First-principles data

[SG4] B1 hafnium monocarbide: DOS near EF (about ±0.2 eV) = 0.143 states/eV per atom
[r2SCAN meta-GGA] trigonal MoRbTeO6 (P312), +1% uniaxial strain along [0001]: DOS near EF (about ±0.2 eV) = 0.208 states/eV per atom
[DFT (PBEsol)] VWCu2 (Cmmm): DOS near EF (about ±0.2 eV) = 1.039 states/eV per atom, mean Fermi velocity ⟨vF⟩ = 3.593 10⁵ m/s, G_Hill = 57.72 GPa, E_Hill = 159.0 GPa, ħω_p (directional average) = 6.492 eV, orientation-averaged ρλ product = 5.417 10⁻¹⁶ Ω m²
[DFT (PBEsol)] MgNb2Ni3 (P4/mmm), +1.6% biaxial strain in the (001) plane: DOS near EF (about ±0.2 eV) = 0.780 states/eV per atom, elastic strain energy = 4.962 meV per atom, average in-plane stress (tensile positive) = 3.205 GPa
[AM05] SrCuIn (C2/m), on the lattice of SrAgIn: DOS near EF (about ±0.2 eV) = 0.571 states/eV per atom
[HSE06 hybrid DFT] hexagonal intermetallic NbIrCo (P6_3/mmc), +3.6% uniaxial strain along [11-20], other dimensions held: DOS near EF (about ±0.2 eV) = 0.531 states/eV per atom, elastic strain energy = 25.62 meV per atom, uniaxial tensile stress (negative in compression) = 16.11 GPa
[DFT (PBEsol)] Ta3Nb3Ir2 (Pmm2): DOS near EF (about ±0.2 eV) = 0.570 states/eV per atom, G_Hill = 120.3 GPa, E_Hill = 311.2 GPa, Poisson's ratio (Voigt–Reuss–Hill average) = 0.293, polycrystalline longitudinal sound velocity = 5.240 km s⁻¹, isotropic aggregate VS = 2.834 km s⁻¹
[DFT (PBEsol)] orthorhombic iron dinitride (Pnnm): DOS near EF (about ±0.2 eV) = 0.793 states/eV per atom, degree of spin polarisation around EF = -20.61 %, maximum atom-resolved spin moment = 0.068 μ_B